Crystal & Symmetry & Theory & E$_f$ [eV/atom] & experiment \\
\hline
Mg3In2Sn3As8 & P-42m & r2SCAN+rVV10 & -0.37 & - \\
monoclinic Ni$_4$B$_3$ & P2$_1$/c, #14 & r2SCAN & -0.28 & Ni4B3 (orthorhombic, Pnma): formation enthalpy -179.1 kJ/mol (298 K) \\
orthorhombic CoHfH$_2$ & Pnma, #62 & r2SCAN & -0.37 & - \\
orthorhombic Pd$_3$SrO$_6$ & Cmmm, #65 & r2SCAN & -1.09 & - \\
SrSnAs2 & Fdd2 & r2SCANh & -0.72 & - \\
monoclinic Ga$_4$BaO$_7$ & C2/c, #15 & r2SCAN & -2.29 & - \\
Ir2Ga2Sn & P63/mmc & r2SCAN & -0.32 & - \\
Ni5Nb4O15 & P-3 & HSE06 & -2.22 & - \\
Ba4Sr2Mg2MnZrMo2O18 & Immm & r2SCAN+U & -2.92 & - \\
triclinic Sn$_8$Sr$_8$K$_8$HCl$_{39}$ & P1, #1 & r2SCAN+rVV10 & -2.10 & - \\
ferripyrophyllite (FeSi$_2$O$_6$H) & P-1, #2 & r2SCAN+U+rVV10 & -2.43 & - \\
triclinic MnTa$_{48}$Si$_{15}$ & P1, #1 & r2SCAN & -0.38 & - \\
orthorhombic Ba$_3$Ge$_4$Te & Pnma, #62 & r2SCAN+rVV10 & -0.98 & - \\
Cs14Ag7Bi6AuCl42 & P-1 & HSEsol & -1.42 & - \\
orthorhombic AlScBeZnO$_5$ & Pbam, #55 & r2SCAN & -2.90 & - \\
cubic PbO (lead(II) oxide) & P-43m, #215 & r2SCAN & -1.17 & PbO (phase not stated): formation enthalpy -217.32 kJ/mol, or -1.1262 eV/atom (298.15 K) \\
rhombohedral Pt$_2$Ti$_9$C$_8$ & R-3m, #166 & r2SCAN & -0.94 & - \\
TlHf3V8O24 & P1 & HSE06 & -2.69 & - \\
cubic AuCuSc$_2$ & Fm-3m, #225 & r2SCAN & -0.57 & - \\
In4As3P & Pmm2 & r2SCAN+rVV10 & -0.36 & - \\
cubic Cd$_3$Ni$_2$Zr & Fd-3m, #227 & r2SCAN & -0.17 & - \\
tetragonal Au$_2$Ta$_3$ & I4/mmm, #139 & optB86b-vdW & -0.17 & - \\
LiCo6Ge6 & P6/mmm & r2SCAN & -0.11 & - \\
hexagonal AlTe$_2$ & P6$_3$mc, #186 & r2SCAN+D4 & -0.28 & - \\